Simulation summary

MACE-MPA-0 (machine-learned potential) run on RbLiCdS₂ (I-4m2, #119), v_Li[0], 25-atom cell, from the pure elements finished: formation enthalpy = 2.01 eV
r2SCAN run on Ag₇Cu₂ (C2/m, #12), Cu_Ag[0] (site 2 of 4), 36-atom cell, Cu-rich finished: formation enthalpy = 0.49 eV
HSE06 run on HfCoGe (P4/nmm, #129), v_Ge[0], 24-atom cell, from the pure elements (remark: doubtful: it includes the strain energy of another functional's geometry) finished: formation enthalpy = 3.65 eV
MACE-MPA-0 (machine-learned potential) run on Mn2Rh3Ge (P-3m1), neutral Rh-on-Ge antisite, 36-atom cell, from the pure elements finished: formation enthalpy = 2.10 eV
PET-OMAD-S (machine-learned potential) run on YScAgIn (F-43m, #216), Sc_Y[0], 32-atom cell, from the pure elements finished: formation enthalpy = 0.09 eV
LDA run on HfZrV4 (F-43m), neutral Zr-on-V antisite, 24-atom cell, from the pure elements (remark: doubtful: it includes the strain energy of another functional's geometry) finished: formation enthalpy = 0.08 eV
HSE06 run on Cs5Br3I2 (C2/m), neutral Br vacancy (5-fold site), 30-atom cell, from the pure elements (remark: doubtful: it includes the strain energy of another functional's geometry) finished: formation enthalpy = 4.16 eV
r2SCAN+D3(BJ) run on H4CuBO4Cl (P4/n), neutral B vacancy, 44-atom cell, from the pure elements finished: formation enthalpy = 10.39 eV